Computed values

- NbMoS4 (P-3m1): LDA (VWN) (remark: doubtful: the average over energy may be far from the value at the Fermi level itself, and can even change the other way) density of states within about 0.4 eV of the Fermi level 0.354 states/eV per atom
- NbSeTe (P3m1, No. 156): DFT-LDA (remark: doubtful) density of states within about 0.4 eV of the Fermi level 0.807 states/eV per atom
- TiS (Cmcm, No. 63): DFT (PBE) density of states within about 0.4 eV of the Fermi level 0.622 states/eV per atom
- Ti5TaAl2C4 (P3m1): r2SCAN meta-GGA density of states within about 0.4 eV of the Fermi level 0.311 states/eV per atom
- MnP-type IrSi (Pnma, No. 62): DFT (PBE) density of states within about 0.4 eV of the Fermi level 0.396 states/eV per atom
- ordered RuCl1.5Br1.5 (Pm, No. 6), -0.5% biaxial strain in the (001) plane: DFT (PBE) (remark: doubtful) density of states within about 0.4 eV of the Fermi level 0.592 states/eV per atom
- Mn5C2 (C2/c, No. 15): DFT (PBEsol) density of states within about 0.4 eV of the Fermi level 1.102 states/eV per atom
- TaSiC2 (P3m1, No. 156): r2SCAN meta-GGA density of states within about 0.4 eV of the Fermi level 0.167 states/eV per atom
- Hf3Ta2S6Se4 (P3m1, No. 156), -1.2% biaxial strain in the (0001) plane: r2SCAN meta-GGA density of states within about 0.4 eV of the Fermi level 0.266 states/eV per atom
- Nb2WMoS8 (P-6m2, No. 187), -0.5% uniaxial strain along [11-20]: rev-vdW-DF2 (remark: doubtful) density of states within about 0.4 eV of the Fermi level 0.360 states/eV per atom
- Pt2Ni6GeSi7 (Pm, No. 6), -1% biaxial strain in the (001) plane: DFT (PBEsol) density of states within about 0.4 eV of the Fermi level 0.316 states/eV per atom
- RuCo3NiSi10 (Cm, No. 8), at 12 GPa: r2SCAN meta-GGA density of states within about 0.4 eV of the Fermi level 0.300 states/eV per atom
- WMo3Te8 (Pm), +1% biaxial strain in the (001) plane: PBE+D3(BJ) density of states within about 0.4 eV of the Fermi level 0.358 states/eV per atom, energy relative to the unstrained cell 2.082 meV/atom, mean in-plane stress, positive in tension 1.484 GPa
- ZrTi6N7 (C2/m), -0.8% biaxial strain in the (001) plane: vdW-DF-cx density of states within about 0.4 eV of the Fermi level 0.410 states/eV per atom
- ordered SnSe0.25Te1.75 (P3m1, No. 156): rev-vdW-DF2 density of states within about 0.4 eV of the Fermi level 0.555 states/eV per atom
- ZnCuIn4O8 (F-43m, No. 216): r2SCAN+D3(BJ) density of states within about 0.4 eV of the Fermi level 0.228 states/eV per atom, spin polarisation near the Fermi level -96.51 %, largest spin moment on one atom 0.629 μB